Calculated properties

[HSE] rutile stannic oxide in No. 136, iron-for-tin substitution, charge 0, spin 2, about D2h symmetry, nucleus: Sn with 6 O at 2.04 to 2.08 Å, 3.7 Å from the atom with the most spin, mean of 4 alike (remark: the isotropic part lacks core polarization): Fermi contact term of the ¹¹⁹Sn hyperfine interaction = -8.77 MHz, ¹¹⁹Sn dipolar hyperfine coupling T (A∥ = a_iso + 2T) = -1.48 MHz